First-principles data

r2SCAN predicts that a neutral Se monovacancy in MoSe [P63/m] (Se-rich) has a defect formation energy of 2.5 eV.
r2SCAN+rVV10 predicts that a neutral Te monovacancy in Cu2GeTe2Se [Imm2] (Te-rich) has a defect formation energy of 1.9 eV.
r2SCAN+rVV10 predicts that a neutral Ge vacancy in GeSbTe2Se [Cmc21] (Ge-rich) has a defect formation energy of 1.0 eV.
r2SCAN predicts that a neutral N vacancy in ZnHf4N3 [P63/mmc] (N-rich) has a defect formation energy of 3.6 eV.
HSE06 predicts that a neutral O monovacancy in double perovskite TiMgLa2O6 (O-rich) has a defect formation energy of 6.3 eV.
r2SCAN gives a neutral O monovacancy in GaScO3 [P63cm] (O-rich) a defect formation energy of 4.8 eV.
HSE06 gives a neutral O monovacancy in NaGeTaO5 [C2/c] (O-rich) a defect formation energy of 3.9 eV.
r2SCAN predicts that a neutral O monovacancy in monoclinic ZrLi2O3 [C2/c] (O-rich) has a defect formation energy of 7.1 eV.
r2SCAN predicts that a neutral Sn monovacancy in Sn2Pt3 [Cmcm] (Sn-rich) has a defect formation energy of 2.4 eV.
r2SCAN predicts that a neutral S vacancy in Ta2Ni3S8 [Pbam] (S-rich) has a defect formation energy of 2.2 eV.
r2SCAN+rVV10 predicts that a neutral Ag monovacancy in InMg2AgSe4 [Cm] (Ag-rich) has a defect formation energy of 0.7 eV.
r2SCAN predicts that a neutral Al vacancy in La3Au4Al4 [Immm] (Al-rich) has a defect formation energy of 1.2 eV.
r2SCAN+rVV10 predicts that a neutral In monovacancy in InNd2Te [R-3m] (In-rich) has a defect formation energy of 1.9 eV.
r2SCAN+rVV10 predicts that a neutral Te monovacancy in Bi2GeTe4 [R-3m] (Te-rich) has a defect formation energy of 1.6 eV.
r2SCAN+rVV10 gives a neutral Cu monovacancy in AgCu2Y2 [P4/mbm] (Cu-rich) a defect formation energy of 0.5 eV.
r2SCAN gives a neutral Zn monovacancy in ZnKP [P63/mmc] (Zn-rich) a defect formation energy of 2.7 eV.
r2SCAN gives a neutral In vacancy in Sc3InS6 [R3] (In-rich) a defect formation energy of 5.0 eV.
r2SCAN+D4 gives a neutral Se monovacancy in BiSe2 [C2/m] (Se-rich) a defect formation energy of 0.7 eV.
r2SCAN predicts that a neutral N vacancy in Hf4N3 [C2/m] (N-rich) has a defect formation energy of 3.8 eV.
r2SCAN gives a neutral N monovacancy in Ga2MgGeN4 [I-42m] (N-rich) a defect formation energy of 3.8 eV.
r2SCAN gives a neutral Mg vacancy in BaMg2Au3 [P6/mmm] (Mg-rich) a defect formation energy of 1.1 eV.
r2SCAN+U predicts that a neutral O monovacancy in Fe3MnCa2Sr2O12 [Pm] (O-rich) has a defect formation energy of 0.5 eV.
r2SCAN+rVV10 gives a neutral Ag monovacancy in GaZnAgSe3 [C2221] (Ag-rich) a defect formation energy of 0.7 eV.
r2SCAN gives a neutral In monovacancy in InSe [I4/mmm] (In-rich) a defect formation energy of 2.0 eV.
r2SCAN predicts that a neutral O vacancy in Zn2SiO4 [R-3] (O-rich) has a defect formation energy of 5.1 eV.
r2SCAN+rVV10 gives a neutral Se monovacancy in Sn3SbSe6 [P21/m] (Se-rich) a defect formation energy of 0.5 eV.
r2SCAN predicts that a neutral N monovacancy in baddeleyite-type NbON (N-rich) has a defect formation energy of 2.2 eV.
r2SCAN gives a neutral Pt monovacancy in PtNi8Ca3 [R-3m] (Pt-rich) a defect formation energy of 2.9 eV.
r2SCAN predicts that a neutral Rh vacancy in Ti2WRh9 [R3m] (Rh-rich) has a defect formation energy of 2.6 eV.
r2SCAN gives a neutral O monovacancy in InNi2SbO6 [R3] (O-rich) a defect formation energy of 3.7 eV.
r2SCAN predicts that a neutral Te vacancy in Pd8Ge2Te [C2/m] (Te-rich) has a defect formation energy of 2.0 eV.
r2SCAN+rVV10 gives a neutral Zn monovacancy in ZnCd3Te4 [I-42m] (Zn-rich) a defect formation energy of 2.6 eV.